Relaxed structures from a DFT study of the gas-phase reaction Ru(C2H5)Cp(CO)2 + Si(NH2)(OSiH3)3 → Ru(NH2)Cp(CO)2 + Si(OSiH3)3(CH2CH3); second reactant: a molecular model of an amino group on oxide, surface modeled: silicon oxynitride

They can include metastable forms and fragments. Learned potentials proposed many of the starting structures.

The reactants' complex (9 C, 21 H, 1 N, 5 O, 1 Ru and 4 Si atoms, singlet), relaxed in ωB97X-D3(BJ):
41
pbc="F F F"
Ru -0.832 0.701 1.522
C -2.733 -0.228 1.267
H -2.664 -1.104 0.601
H -3.02 -0.621 2.257
C -3.818 0.71 0.74
H -4.8 0.204 0.693
H -3.589 1.067 -0.277
H -3.942 1.603 1.374
C 0.153 2.629 2.153
H 0.809 3.198 1.495
C -1.276 2.778 2.257
H -1.889 3.496 1.715
C -1.733 1.859 3.243
H -2.77 1.714 3.546
C -0.619 1.119 3.723
H -0.643 0.35 4.494
C 0.557 1.612 3.051
H 1.577 1.262 3.207
C -0.107 -1.005 1.404
O 0.35 -2.059 1.38
C -0.82 0.94 -0.326
O -0.838 1.142 -1.454
N 2.483 -2.935 -0.853
H 2.991 -3.632 -1.373
H 2.108 -3.297 0.01
Si 1.679 -1.692 -1.682
O 1.951 -0.251 -0.964
Si 3.031 0.321 0.127
H 2.756 1.765 0.326
H 2.906 -0.382 1.429
H 4.418 0.157 -0.379
O 2.27 -1.64 -3.201
Si 2.796 -0.395 -4.139
H 3.185 -0.956 -5.455
H 1.72 0.611 -4.321
H 3.974 0.259 -3.511
O 0.066 -1.877 -1.73
Si -1.142 -1.855 -2.839
H -0.843 -0.888 -3.925
H -1.302 -3.209 -3.43
H -2.399 -1.472 -2.153
